Computed values

According to HSE06+D3(BJ), an O vacancy with 2 N in place of 2 O beside it near the interface of amorphous Al2O3 on monolayer MoS2 (1.5 Å into the a-Al2O3 from interface 1) (remark: one site in one model; shallow levels aren't counted; includes a wider rearrangement of the stack; a more oxidized form may be more stable; its depth differs with its charge) has a stable charge with the Fermi level at the VBM of monolayer MoS2 of 3 e and a stable charge with the Fermi level at the CBM of monolayer MoS2 of 0.00 e.